Relaxed structures from a DFT study of these cases:
- a Si dangling bond (backed by three C) with N in place of the Si near the interface of Al2O3 on 4H-SiC(0001)
- a Si dangling bond (backed by three C) near the interface of Al2O3 on 4H-SiC(0001)

They can include metastable forms and reference structures, such as a clean host or a free molecule. Learned potentials proposed many of the starting structures, and made any amorphous part.

A periodic cell (Al50C75H3NO81Si74, charge +3, net moment 1 μB), relaxed in r2SCAN:
284
Lattice="11.0974 0 0 -0.4268 11.0892 0 0.2194 0.2714 24.2736" pbc="T T T"
C 8.176 0.79 0.122
C 10.314 3.072 0.22
C 7.304 3.739 0.208
C 4.27 4.438 0.171
C 6.47 6.652 0.218
C 0.415 8.197 0.199
C 5.568 9.628 0.178
C 0.054 0.096 0.259
C 5.168 1.514 0.309
C 3.406 7.521 0.274
C 8.665 8.906 0.255
C 2.557 10.49 0.263
C 2.208 2.339 0.359
C 1.273 5.225 0.36
C 9.446 5.969 0.423
Si 6.479 0.257 0.803
Si 8.597 2.513 0.79
Si 5.603 3.266 0.836
Si 4.732 6.183 0.761
Si 6.876 8.389 0.789
Si 0.455 1.844 0.883
Si 7.719 5.439 0.894
Si 1.688 7.004 0.865
Si 3.915 9.202 0.909
Si 0.862 9.861 0.888
Si 8.981 10.661 0.863
Si 3.487 1.072 0.983
Si 2.637 4.052 0.996
Si 9.898 7.681 0.985
Si 10.69 4.727 1.051
C 6.459 0.296 2.727
C 8.589 2.52 2.728
C 5.59 3.267 2.747
C 4.722 6.226 2.704
C 6.896 8.439 2.712
C 3.462 1.057 2.825
C 0.482 1.801 2.778
C 2.604 4.022 2.844
C 7.721 5.47 2.785
C 1.734 6.964 2.772
C 9.869 7.702 2.841
C 3.875 9.207 2.777
C 0.899 9.923 2.771
C 9.017 10.667 2.756
C 10.705 4.737 2.885
Si 5.177 7.95 3.345
Si 1.745 0.557 3.417
Si 9.859 1.303 3.396
Si 6.883 2.029 3.363
Si 3.902 2.788 3.431
Si 8.983 4.233 3.431
Si 6.01 4.991 3.371
Si 3.031 5.756 3.402
Si 8.149 7.2 3.402
Si 2.174 8.687 3.408
Si 10.286 9.434 3.421
Si 7.306 10.162 3.376
Si 4.335 10.912 3.413
Si 0.899 3.509 3.461
Si 0.046 6.473 3.459
C 1.75 0.555 5.309
C 9.861 1.304 5.3
C 6.873 2.035 5.279
C 3.891 2.778 5.32
C 0.901 3.51 5.343
C 8.995 4.249 5.326
C 6.013 4.996 5.276
C 3.029 5.741 5.301
C 0.047 6.472 5.341
C 8.149 7.213 5.302
C 5.17 7.956 5.26
C 2.179 8.687 5.304
C 10.29 9.439 5.309
C 7.303 10.168 5.284
C 4.318 10.909 5.304
Si 6.451 0.313 5.915
Si 3.458 1.047 5.929
Si 0.472 1.782 5.945
Si 8.572 2.524 5.931
Si 5.601 3.272 5.908
Si 2.61 4.012 5.93
Si 7.717 5.491 5.91
Si 4.742 6.233 5.857
Si 1.753 6.966 5.934
Si 9.86 7.714 5.931
Si 6.872 8.447 5.901
Si 3.888 9.183 5.908
Si 0.899 9.92 5.935
Si 9.008 10.668 5.926
Si 10.708 4.744 5.951
C 6.44 0.318 7.803
C 3.461 1.047 7.816
C 0.48 1.783 7.833
C 8.566 2.53 7.822
C 5.602 3.288 7.814
C 2.611 4.015 7.838
C 10.702 4.745 7.836
C 7.716 5.5 7.821
C 4.74 6.235 7.757
C 1.758 6.952 7.839
C 9.862 7.713 7.812
C 6.863 8.451 7.815
C 3.888 9.18 7.823
C 0.906 9.908 7.822
C 9.004 10.666 7.815
Si 8.14 0.8 8.448
Si 5.165 1.559 8.432
Si 4.324 4.529 8.371
Si 6.425 6.727 8.354
Si 3.473 7.446 8.375
Si 8.58 8.939 8.445
Si 2.195 2.279 8.457
Si 10.279 3.006 8.45
Si 7.309 3.779 8.463
Si 1.308 5.227 8.468
Si 9.426 6.001 8.451
Si 0.473 8.185 8.46
Si 5.592 9.695 8.452
Si 2.603 10.415 8.46
Si 10.724 11.137 8.452
C 8.123 0.794 10.34
C 5.16 1.633 10.304
C 10.269 2.987 10.332
C 9.372 6.015 10.32
C 8.541 8.909 10.322
C 5.587 9.719 10.348
C 10.739 11.111 10.34
C 2.24 2.317 10.365
C 7.324 3.797 10.375
C 4.383 4.789 10.369
C 1.277 5.202 10.374
C 6.129 6.644 10.38
C 3.663 7.253 10.377
C 0.519 8.139 10.354
C 2.632 10.381 10.365
N 4.75 6.241 10.543
Si 0.491 1.777 10.924
Si 8.563 2.502 10.924
Si 8.987 10.654 10.93
Si 6.409 0.361 10.989
Si 3.502 1.067 10.979
Si 5.637 3.349 10.959
Si 2.611 4.075 10.973
Si 10.623 4.728 10.961
Si 7.695 5.518 11.048
Si 1.777 6.865 10.985
Si 9.845 7.707 10.985
Si 6.799 8.469 10.999
Si 3.947 9.149 10.979
Si 0.92 9.864 10.979
H 0.546 1.736 12.394
O 10.489 4.696 12.539
O 6.191 0.388 12.614
O 3.638 1.141 12.646
O 8.433 2.448 12.575
O 5.584 3.238 12.61
O 2.801 4.053 12.631
O 7.841 5.785 12.638
O 1.887 6.861 12.628
O 9.718 7.884 12.627
O 6.838 8.289 12.58
O 3.826 9.239 12.608
O 0.903 9.639 12.611
O 9.06 10.722 12.556
Al 4.271 10.818 13.493
Al 3.991 2.885 13.603
Al 8.058 7.444 13.566
Al 9.388 4.032 13.733
Al 1.975 8.463 13.727
Al 10.169 9.401 13.729
Al 9.584 1.006 13.785
Al 6.905 2.348 13.771
Al 2.563 5.418 13.987
O 10.372 2.577 14.131
O 10.529 11.096 14.391
O 7.977 1.02 14.616
O 5.155 1.94 14.637
O 7.748 3.766 14.587
O 8.652 8.929 14.608
O 2.712 10.126 14.584
O 3.938 4.39 14.747
O 2.872 7.081 14.746
O 2.09 1.73 14.847
O 0.441 8.68 14.788
Al 1.137 11.104 14.881
O 1.261 4.562 14.964
Al 0.732 2.814 15.081
O 9.77 5.195 15.075
O 5.169 10.443 15.122
O 7.626 6.815 15.238
Al 7.934 5.132 15.745
Al 6.696 11.168 15.788
Al 0.136 5.498 16.006
Al 3.839 9.609 16.066
Al 8.141 8.381 16.23
Al 4.757 1.391 16.262
Al 4.461 4.407 16.436
Al 2.855 7.167 16.511
O 10.974 2.383 16.632
Al 0.38 8.603 16.623
O 0.609 10.702 16.604
O 6.256 4.384 16.749
O 0.995 6.878 16.671
O 4.541 8.006 16.821
O 2.317 8.889 16.841
O 6.415 1.377 16.895
O 7.367 10.007 16.912
O 3.483 11.123 17.006
O 4.069 2.786 17.142
O 9.705 8.459 17.141
O 8.887 5.058 17.331
O 3.272 5.538 17.275
Al 0.247 0.949 17.584
O 0.351 4.691 17.644
Al 6.868 2.945 17.692
O 7.297 7.439 17.714
Al 10.043 3.564 17.756
Al 1.935 10.454 17.846
O 8.545 2.607 18.084
Al 5.636 7.779 18.202
O 1.865 1.109 18.382
Al 1.882 5.179 18.409
Al 8.647 6.474 18.366
Al 3.293 2.133 18.587
O 0.577 9.074 18.606
O 9.677 11.203 18.558
Al 7.113 10.311 18.691
O 5.54 9.476 18.901
Al 9.892 9.082 18.963
O 10.649 2.592 19.227
O 2.391 3.57 19.211
O 6.174 3.455 19.349
O 2.698 9.993 19.342
Al 9.16 1.449 19.401
O 9.824 7.247 19.423
O 4.606 1.188 19.479
O 5.361 6.454 19.505
O 7.372 0.812 19.566
O 8.184 9.302 19.614
O 1.692 6.445 19.677
Al 4.305 10.472 19.672
O 8.136 5.511 19.777
Al 1.776 8.422 19.82
Al 6.476 5.11 19.935
Al 1.025 2.836 20.106
Al 5.945 2.036 20.438
O 3.367 8.125 20.618
Al 9.432 6.29 20.92
O 1.53 1.361 21.044
Al 4.426 6.885 21.03
O 10.203 9.683 20.97
O 9.634 1.149 21.209
O 0.684 4.176 21.186
Al 1.51 5.813 21.411
Al 8.503 9.184 21.401
O 4.491 10.34 21.447
Al 11.175 0.249 21.465
O 1.359 9.115 21.514
O 4.44 2.56 21.605
O 3.422 5.476 21.6
O 11.028 6.839 21.739
O 8.284 7.398 21.724
O 7.214 2.336 21.795
O 6.434 5.141 21.782
O 5.712 7.878 21.856
O 9.249 4.691 22.021
Al 3.019 9.326 22.024
O 7.26 10.359 21.973
Al 3.01 1.45 22.104
Al 8.263 0.939 22.368
Al 7.657 3.957 22.506
Al -0.022 8.527 22.496
Al 5.742 9.599 22.476
Al 3.956 4.073 22.597
Al 6.874 6.784 22.556
Al 10.841 4.197 22.719
O 2.73 10.967 23.05
O 0.384 0.365 23.145
O 3.505 8.061 23.14
O 9.355 9.163 23.126
O 2.613 2.819 23.174
O 1.227 5.251 23.223
H 5.362 1.777 23.489
H 9.722 6.286 23.608

A periodic cell (Al50C75H3NO81Si74, charge +4), relaxed in r2SCAN:
284
Lattice="11.0974 0 0 -0.4268 11.0892 0 0.2194 0.2714 24.2736" pbc="T T T"
C 8.174 0.79 0.118
C 0.044 0.098 0.244
C 10.313 3.068 0.215
C 7.303 3.74 0.203
C 4.268 4.445 0.169
C 6.468 6.654 0.214
C 0.409 8.196 0.197
C 8.662 8.903 0.25
C 5.567 9.632 0.174
C 2.548 10.501 0.249
C 5.169 1.52 0.305
C 2.204 2.345 0.347
C 1.262 5.221 0.344
C 3.397 7.537 0.263
C 9.444 5.967 0.42
Si 6.484 0.257 0.805
Si 8.598 2.508 0.79
Si 5.609 3.266 0.84
Si 4.74 6.181 0.769
Si 6.877 8.386 0.792
Si 0.46 1.841 0.887
Si 7.718 5.435 0.897
Si 1.689 7.003 0.872
Si 3.926 9.208 0.917
Si 0.869 9.857 0.89
Si 8.982 10.656 0.864
Si 3.496 1.074 0.985
Si 2.649 4.049 1.002
Si 9.898 7.675 0.989
Si 10.685 4.716 1.054
C 6.458 0.299 2.725
C 8.588 2.522 2.726
C 5.588 3.27 2.745
C 4.719 6.231 2.703
C 6.894 8.441 2.711
C 3.461 1.059 2.823
C 0.481 1.801 2.777
C 2.601 4.024 2.842
C 7.719 5.472 2.784
C 1.732 6.964 2.771
C 9.866 7.703 2.84
C 3.873 9.209 2.777
C 0.898 9.925 2.766
C 9.017 10.668 2.755
C 10.703 4.737 2.884
Si 1.746 0.557 3.422
Si 9.859 1.303 3.399
Si 6.884 2.029 3.368
Si 3.904 2.788 3.437
Si 8.982 4.232 3.436
Si 6.011 4.992 3.379
Si 3.032 5.756 3.413
Si 8.147 7.2 3.408
Si 5.179 7.951 3.355
Si 2.174 8.688 3.413
Si 10.285 9.433 3.425
Si 7.307 10.162 3.38
Si 4.338 10.914 3.42
Si 0.897 3.508 3.466
Si 0.043 6.471 3.465
C 1.749 0.556 5.309
C 9.861 1.306 5.299
C 6.871 2.037 5.278
C 3.889 2.78 5.319
C 0.9 3.512 5.344
C 8.993 4.251 5.326
C 6.011 4.998 5.277
C 3.028 5.743 5.303
C 0.046 6.473 5.34
C 8.148 7.215 5.302
C 5.168 7.958 5.261
C 2.178 8.688 5.303
C 10.289 9.44 5.308
C 7.302 10.169 5.283
C 4.318 10.911 5.304
Si 6.45 0.316 5.92
Si 3.456 1.049 5.935
Si 8.571 2.526 5.936
Si 5.6 3.275 5.914
Si 2.608 4.013 5.938
Si 7.715 5.493 5.917
Si 4.74 6.235 5.866
Si 1.751 6.968 5.941
Si 9.858 7.716 5.937
Si 6.871 8.45 5.907
Si 3.886 9.185 5.915
Si 0.897 9.922 5.941
Si 9.007 10.671 5.93
Si 0.47 1.784 5.95
Si 10.706 4.745 5.956
C 6.44 0.319 7.803
C 3.46 1.048 7.817
C 0.479 1.784 7.833
C 8.565 2.531 7.822
C 5.601 3.29 7.815
C 2.61 4.016 7.839
C 10.701 4.746 7.837
C 7.715 5.502 7.822
C 4.739 6.237 7.759
C 1.756 6.953 7.839
C 9.861 7.714 7.813
C 6.862 8.453 7.815
C 3.886 9.181 7.823
C 0.906 9.909 7.822
C 9.003 10.667 7.815
Si 5.164 1.561 8.436
Si 4.323 4.53 8.377
Si 6.424 6.729 8.358
Si 3.471 7.447 8.38
Si 8.579 8.941 8.448
Si 8.139 0.802 8.452
Si 2.193 2.281 8.462
Si 10.278 3.007 8.455
Si 7.308 3.78 8.467
Si 1.306 5.228 8.472
Si 9.425 6.003 8.456
Si 0.471 8.187 8.464
Si 5.59 9.697 8.456
Si 2.602 10.416 8.464
Si 10.723 11.138 8.456
C 8.122 0.795 10.341
C 5.159 1.634 10.305
C 10.269 2.988 10.333
C 9.371 6.016 10.321
C 8.54 8.911 10.323
C 5.586 9.721 10.348
C 10.739 11.112 10.341
C 2.239 2.318 10.366
C 7.323 3.797 10.375
C 4.382 4.79 10.37
C 1.276 5.202 10.374
C 6.126 6.644 10.382
C 3.662 7.254 10.376
C 0.518 8.14 10.355
C 2.631 10.382 10.366
N 4.75 6.242 10.539
Si 0.491 1.778 10.927
Si 8.562 2.503 10.928
Si 8.987 10.655 10.933
Si 6.409 0.361 10.992
Si 3.501 1.067 10.982
Si 5.638 3.349 10.963
Si 2.609 4.075 10.976
Si 10.622 4.729 10.965
Si 1.775 6.866 10.987
Si 9.844 7.708 10.988
Si 6.8 8.474 11
Si 3.946 9.15 10.981
Si 0.92 9.865 10.982
Si 7.695 5.518 11.051
H 0.546 1.737 12.397
O 10.487 4.697 12.542
O 6.19 0.386 12.615
O 3.638 1.14 12.647
O 8.432 2.45 12.576
O 5.584 3.239 12.61
O 2.801 4.052 12.631
O 7.837 5.788 12.638
O 1.887 6.861 12.628
O 9.717 7.884 12.628
O 6.837 8.29 12.58
O 3.825 9.239 12.609
O 0.904 9.639 12.613
O 9.061 10.724 12.557
Al 4.271 10.818 13.495
Al 3.992 2.886 13.606
Al 8.057 7.445 13.567
Al 9.391 4.029 13.738
Al 1.977 8.461 13.729
Al 10.171 9.4 13.731
Al 9.587 1.004 13.79
Al 6.907 2.35 13.775
Al 2.566 5.418 13.987
O 10.375 2.576 14.133
O 10.533 11.094 14.393
O 7.979 1.021 14.617
O 5.159 1.942 14.637
O 7.749 3.766 14.589
O 8.652 8.931 14.608
O 2.713 10.125 14.587
O 3.939 4.391 14.744
O 2.874 7.082 14.744
O 2.095 1.73 14.85
O 0.442 8.672 14.787
Al 1.141 11.106 14.879
O 1.264 4.562 14.963
Al 0.736 2.814 15.082
O 9.77 5.196 15.078
O 5.166 10.45 15.126
O 7.626 6.817 15.239
Al 7.933 5.133 15.744
Al 6.699 11.167 15.787
Al 0.139 5.499 16.001
Al 3.839 9.61 16.068
Al 8.143 8.379 16.227
Al 4.759 1.385 16.258
Al 4.464 4.406 16.431
Al 2.861 7.166 16.509
O 10.976 2.38 16.634
Al 0.386 8.599 16.619
O 0.614 10.698 16.602
O 6.258 4.387 16.747
O 1.002 6.874 16.677
O 4.546 8.008 16.815
O 2.32 8.886 16.848
O 6.415 1.372 16.898
O 7.37 10.006 16.913
O 3.485 11.122 17.017
O 4.073 2.784 17.136
O 9.708 8.455 17.14
O 8.882 5.052 17.334
O 3.278 5.539 17.273
Al 0.249 0.941 17.575
O 0.348 4.689 17.639
Al 6.872 2.945 17.679
O 7.303 7.441 17.716
Al 10.041 3.562 17.75
Al 1.936 10.452 17.849
O 8.545 2.597 18.076
Al 5.641 7.78 18.191
O 1.86 1.11 18.386
Al 1.881 5.18 18.393
Al 8.653 6.472 18.363
Al 3.292 2.134 18.576
O 0.577 9.076 18.609
O 9.685 11.202 18.565
Al 7.112 10.312 18.688
Al 9.891 9.08 18.948
O 5.542 9.473 18.904
O 10.638 2.603 19.236
O 2.393 3.573 19.205
O 6.181 3.45 19.344
Al 9.163 1.452 19.396
O 9.825 7.25 19.427
O 2.696 9.991 19.351
O 4.602 1.191 19.483
O 5.366 6.45 19.494
O 7.37 0.811 19.574
O 8.189 9.308 19.613
O 1.69 6.443 19.669
Al 4.305 10.477 19.66
O 8.139 5.513 19.779
Al 1.774 8.416 19.811
Al 6.48 5.105 19.921
Al 1.028 2.833 20.092
Al 5.956 2.029 20.423
O 3.363 8.114 20.618
Al 9.429 6.287 20.916
O 1.531 1.361 21.044
Al 4.431 6.874 21.004
O 10.205 9.675 20.989
O 9.635 1.145 21.211
O 0.696 4.169 21.19
Al 1.514 5.808 21.392
Al 8.5 9.181 21.393
O 4.486 10.339 21.443
Al 11.176 0.248 21.456
O 1.36 9.107 21.515
O 4.442 2.561 21.609
O 3.421 5.478 21.6
O 11.029 6.826 21.747
O 8.283 7.397 21.728
O 7.211 2.333 21.796
O 6.428 5.137 21.778
O 5.699 7.872 21.858
O 9.247 4.687 22.021
Al 3.022 9.322 22.003
O 7.259 10.353 21.976
Al 3.014 1.454 22.089
Al 8.26 0.936 22.356
Al 7.654 3.953 22.496
Al 6.87 6.779 22.547
Al -0.03 8.525 22.478
Al 5.739 9.596 22.466
Al 3.967 4.075 22.584
Al 10.837 4.188 22.706
O 0.391 0.377 23.142
O 3.499 8.075 23.148
O 9.35 9.159 23.133
O 2.73 10.969 23.053
O 2.612 2.82 23.176
O 1.23 5.248 23.227
H 5.364 1.784 23.485
H 9.719 6.283 23.606

A periodic cell (Al50C75H3NO81Si74, charge -1, net moment 1 μB), relaxed in r2SCAN:
284
Lattice="11.0974 0 0 -0.4268 11.0892 0 0.2194 0.2714 24.2736" pbc="T T T"
C 8.17 0.78 0.118
C 10.319 3.063 0.216
C 7.307 3.731 0.208
C 4.273 4.422 0.17
C 6.477 6.64 0.218
C 0.428 8.191 0.203
C 5.576 9.613 0.174
C 0.048 0.075 0.291
C 5.167 1.5 0.309
C 3.421 7.498 0.27
C 8.668 8.897 0.257
C 2.578 10.461 0.279
C 2.204 2.321 0.373
C 1.284 5.221 0.372
C 9.452 5.963 0.421
Si 6.477 0.249 0.803
Si 8.599 2.504 0.79
Si 5.6 3.254 0.839
Si 4.731 6.174 0.763
Si 6.883 8.385 0.789
Si 0.451 1.824 0.884
Si 7.723 5.434 0.9
Si 1.695 7.001 0.865
Si 3.914 9.192 0.897
Si 0.864 9.882 0.883
Si 8.991 10.666 0.856
Si 3.483 1.057 0.979
Si 2.63 4.039 0.999
Si 10.698 4.724 1.05
Si 9.905 7.683 0.987
C 6.464 0.28 2.72
C 8.596 2.505 2.721
C 5.598 3.253 2.743
C 4.729 6.211 2.698
C 6.9 8.423 2.708
C 3.466 1.045 2.821
C 0.486 1.789 2.777
C 2.612 4.011 2.842
C 7.727 5.456 2.783
C 1.743 6.954 2.769
C 9.874 7.692 2.838
C 3.883 9.191 2.768
C 0.907 9.911 2.772
C 9.016 10.652 2.754
C 10.713 4.725 2.878
Si 1.751 0.544 3.421
Si 9.865 1.286 3.398
Si 6.888 2.012 3.365
Si 3.908 2.776 3.435
Si 8.992 4.219 3.432
Si 6.012 4.982 3.386
Si 3.04 5.747 3.414
Si 8.153 7.189 3.409
Si 5.178 7.935 3.357
Si 2.18 8.678 3.412
Si 10.293 9.425 3.422
Si 7.31 10.145 3.382
Si 4.338 10.898 3.412
Si 0.906 3.498 3.464
Si 0.053 6.464 3.461
C 1.759 0.543 5.307
C 9.872 1.283 5.297
C 6.884 2.013 5.27
C 3.902 2.767 5.314
C 0.914 3.498 5.338
C 9.006 4.228 5.314
C 6.016 4.985 5.279
C 3.039 5.734 5.299
C 0.05 6.459 5.33
C 8.152 7.195 5.298
C 5.171 7.939 5.26
C 2.184 8.677 5.299
C 10.297 9.424 5.307
C 7.307 10.144 5.282
C 4.324 10.898 5.293
Si 6.457 0.289 5.92
Si 3.47 1.038 5.932
Si 0.484 1.771 5.947
Si 8.583 2.504 5.93
Si 5.617 3.258 5.918
Si 2.627 4.007 5.946
Si 7.725 5.469 5.925
Si 4.744 6.225 5.923
Si 1.758 6.954 5.949
Si 9.861 7.695 5.937
Si 6.869 8.421 5.93
Si 3.896 9.171 5.928
Si 0.909 9.904 5.942
Si 9.01 10.645 5.93
Si 10.719 4.73 5.952
C 6.447 0.283 7.805
C 3.47 1.045 7.81
C 0.494 1.771 7.828
C 8.586 2.499 7.816
C 5.627 3.262 7.797
C 2.636 4.01 7.829
C 10.722 4.728 7.831
C 7.737 5.47 7.799
C 4.736 6.235 7.792
C 1.75 6.947 7.812
C 9.859 7.697 7.81
C 6.859 8.411 7.82
C 3.889 9.178 7.805
C 0.911 9.899 7.823
C 9.007 10.64 7.814
Si 8.141 0.772 8.445
Si 5.183 1.538 8.428
Si 10.295 2.995 8.445
Si 4.365 4.525 8.434
Si 9.436 5.977 8.45
Si 10.725 11.126 8.447
Si 2.213 2.289 8.455
Si 7.33 3.76 8.451
Si 1.342 5.235 8.462
Si 6.429 6.667 8.462
Si 3.446 7.462 8.502
Si 0.473 8.17 8.47
Si 8.559 8.906 8.455
Si 5.582 9.642 8.47
Si 2.615 10.411 8.472
C 8.114 0.76 10.339
C 5.186 1.558 10.301
C 10.289 2.985 10.328
C 4.496 4.627 10.337
C 9.447 5.989 10.322
C 3.323 7.558 10.291
C 8.498 8.885 10.334
C 10.713 11.126 10.329
C 2.246 2.354 10.362
C 7.365 3.758 10.364
C 1.342 5.234 10.36
C 6.329 6.523 10.364
C 0.429 8.177 10.363
C 5.552 9.632 10.377
C 2.593 10.476 10.377
Si 0.508 1.785 10.907
Si 8.578 2.473 10.9
Si 5.67 3.271 10.917
Si 2.714 4.114 10.935
Si 10.715 4.732 10.945
Si 3.828 9.137 10.947
Si 8.969 10.622 10.912
Si 6.394 0.269 10.984
Si 3.492 1.103 10.967
Si 7.787 5.489 11.047
N 5.104 5.866 10.97
Si 1.768 6.959 10.953
Si 9.824 7.715 10.968
Si 6.757 8.318 11.019
Si 0.894 9.893 10.953
H 0.544 1.724 12.383
O 10.622 4.675 12.532
O 9.059 10.724 12.549
O 6.165 0.321 12.616
O 8.443 2.417 12.565
O 5.661 3.204 12.591
O 2.841 4.092 12.618
O 1.822 6.887 12.638
O 9.718 7.89 12.629
O 6.855 8.206 12.619
O 3.699 9.263 12.62
O 0.864 9.711 12.608
O 3.645 1.203 12.653
O 8.048 5.639 12.686
Al 4.076 2.976 13.539
Al 4.218 10.832 13.458
Al 9.356 4.158 13.642
Al 8.105 7.413 13.562
Al 2.028 8.509 13.643
Al 9.553 1.072 13.737
Al 10.144 9.448 13.682
Al 6.919 2.38 13.764
Al 2.556 5.475 13.899
O 10.318 2.65 14.13
O 10.446 11.136 14.424
O 7.958 1.038 14.613
O 5.165 2.018 14.649
O 7.754 3.774 14.608
O 8.677 8.915 14.618
O 2.707 10.167 14.613
O 3.951 4.444 14.726
O 2.886 7.12 14.728
O 0.469 8.796 14.775
O 2 1.668 14.913
O 1.279 4.568 14.95
Al 1.065 11.044 14.861
Al 0.699 2.818 15.046
O 9.768 5.261 15.052
O 5.127 10.514 15.149
O 7.615 6.821 15.249
Al 7.947 5.142 15.732
Al 6.681 11.194 15.782
Al 0.151 5.507 15.963
Al 3.806 9.642 16.067
Al 4.737 1.386 16.227
Al 8.137 8.389 16.219
Al 4.444 4.415 16.409
Al 2.841 7.183 16.481
O 10.94 2.411 16.633
O 0.975 6.908 16.623
Al 0.366 8.633 16.593
O 0.568 10.674 16.623
O 6.232 4.401 16.767
O 4.531 8.028 16.823
O 6.391 1.387 16.905
O 2.308 8.9 16.865
O 7.356 10.021 16.901
O 3.458 11.146 17.042
O 4.05 2.791 17.123
O 9.695 8.465 17.154
O 8.884 5.074 17.322
O 3.256 5.556 17.268
Al 0.218 0.952 17.536
O 0.346 4.72 17.628
Al 6.839 2.957 17.687
Al 10.03 3.588 17.747
O 7.285 7.455 17.722
Al 1.905 10.459 17.861
O 8.519 2.638 18.085
Al 5.621 7.79 18.204
O 1.822 1.121 18.373
Al 1.878 5.182 18.404
Al 8.639 6.486 18.358
O 9.645 11.245 18.536
Al 3.273 2.121 18.556
O 0.573 9.074 18.625
Al 7.116 10.323 18.683
O 5.538 9.492 18.893
Al 9.894 9.076 18.976
O 10.613 2.648 19.244
O 2.379 3.567 19.193
Al 9.143 1.481 19.397
O 6.155 3.464 19.358
O 9.819 7.243 19.423
O 2.676 10.024 19.366
O 4.591 1.198 19.475
O 5.354 6.465 19.514
O 7.361 0.821 19.558
O 8.182 9.307 19.61
O 1.69 6.444 19.68
Al 4.297 10.48 19.668
O 8.129 5.514 19.764
Al 1.777 8.425 19.829
Al 6.469 5.12 19.939
Al 1.011 2.84 20.096
Al 5.917 2.049 20.448
O 3.386 8.14 20.59
Al 9.43 6.285 20.921
O 10.204 9.707 20.943
O 1.512 1.37 21.035
Al 4.422 6.898 21.059
O 9.614 1.167 21.199
O 0.685 4.179 21.183
Al 1.504 5.813 21.424
Al 8.517 9.188 21.406
O 4.514 10.334 21.434
Al 11.151 0.268 21.484
O 1.365 9.077 21.52
O 4.423 2.558 21.604
O 3.421 5.473 21.598
O 11.018 6.841 21.733
O 8.28 7.397 21.71
O 7.203 2.34 21.79
O 6.445 5.147 21.779
O 5.729 7.882 21.85
O 9.251 4.686 22.011
Al 3.024 9.336 22.034
O 7.27 10.361 21.965
Al 2.981 1.443 22.118
Al 8.259 0.944 22.38
Al 7.657 3.956 22.517
Al -0.006 8.518 22.531
Al 5.753 9.601 22.483
Al 3.936 4.064 22.614
Al 6.882 6.785 22.567
Al 10.847 4.195 22.729
O 2.748 10.961 23.025
O 0.383 0.352 23.138
O 3.516 8.037 23.113
O 9.367 9.145 23.114
O 2.597 2.818 23.169
O 1.229 5.254 23.215
H 5.361 1.762 23.489
H 9.726 6.282 23.608
